compound	case	method	remark	adsorption energy before reaction (negative if bound) [eV]	reaction energy (from the separated reactants to the separated products) [eV]	reaction energy (from the separated reactants to the adsorbed products, before desorption) [eV]	desorption energy of the gaseous product [eV]
α-quartz SiO2(0001) at a geminal silanol density of 9.7 nm⁻²	reaction O-H* + SiH3(NiPr2) → O-SiH3* + HNiPr2 (first ligand exchange), 1.44 nm² slab cell	ωB97M-V//r2SCAN+rVV10 with a CCSD(T) cluster correction	not checked against measurements	-0.66	-0.64	-1.02	0.38